Computed values

r²SCAN predicts that trigonal GaBNP in #156 has a hole conductivity effective mass (directional harmonic mean) of 0.383 mₑ.
WC predicts that tetragonal BaAgTeF in #129 has a hole conductivity effective mass (directional harmonic mean) of 0.448 mₑ.
PBEsol+D3(BJ) gives T2-MgAl2C2 (+2% strain along [11-20], no Poisson relaxation) (remark: doubtful) a hole conductivity effective mass (directional harmonic mean) of 0.629 mₑ.
PBE predicts that zinc-blende gallium phosphide has a hole conductivity effective mass (directional harmonic mean) of 0.189 mₑ. When it is measured, the hole mass is 0.6 m_e (cubic).
vdW-DF-C09 predicts that tetragonal Sr2ZnN2 in #139 (biaxially strained by +1.5% in the (001) plane) (remark: doubtful) has a hole conductivity effective mass (directional harmonic mean) of 0.769 mₑ.
LDA predicts that wurtzite AlN in P63mc (-2% biaxial strain in the (0001) plane) has a hole conductivity effective mass (directional harmonic mean) of 0.899 mₑ, a ΔE vs. the undeformed cell of 12.52 meV atom⁻¹ and an average in-plane stress (tensile positive) of -10.19 GPa.
PBEsol gives rhombohedral NaAsCO in #160 a hole conductivity effective mass (directional harmonic mean) of 1.433 mₑ.
PBEsol predicts that rhombohedral cadmium cyanamide (CdCN2) in #166 (remark: doubtful) has a hole conductivity effective mass (directional harmonic mean) of 0.819 mₑ.
rSCAN predicts that rhombohedral KLaO2 in #166 (remark: doubtful) has a hole conductivity effective mass (directional harmonic mean) of 1.564 mₑ.
WC predicts that Cd2SSe in P-4m2 (+1% uniaxial strain along [001]) has a hole conductivity effective mass (directional harmonic mean) of 0.190 mₑ.
revPBE predicts that zinc-blende ZnSe in F-43m has a hole conductivity effective mass (directional harmonic mean) of 0.243 mₑ. Experimentally, it has a hole mass of 0.6 m_e (density-of-states).
MS2 gives trigonal ordered Mg0.5Zn0.5Se in #156 (biaxially strained by -1% in the (0001) plane) a hole conductivity effective mass (directional harmonic mean) of 0.394 mₑ.
AM05 gives zinc-blende aluminum arsenide in #216 (-1.2% strain applied along the [110] axis) a hole conductivity effective mass (directional harmonic mean) of 0.246 mₑ, a ΔE vs. the undeformed cell of 1.123 meV atom⁻¹ and a stress along the uniaxial loading direction (positive for tension) of -1.300 GPa.
mBJ predicts that fluorite ceria (biaxially strained by +1.5% in the (001) plane) has a hole conductivity effective mass (directional harmonic mean) of 1.658 mₑ.
PBE gives cubic ordered Na0.75Li0.25H in #221 a hole conductivity effective mass (directional harmonic mean) of 1.030 mₑ, a G_Hill of 21.86 GPa, a Young's modulus (Voigt–Reuss–Hill average) of 50.84 GPa, a largest normal-mode wavenumber at the simulation cell's Brillouin-zone center of 904.1 cm^-1, a Hill-averaged Poisson ratio of 0.163 and a longitudinal wave velocity of the polycrystalline aggregate of 6.483 km s⁻¹.
PBE predicts that CdZnTe2 in P-4m2 has a hole conductivity effective mass (directional harmonic mean) of 0.171 mₑ.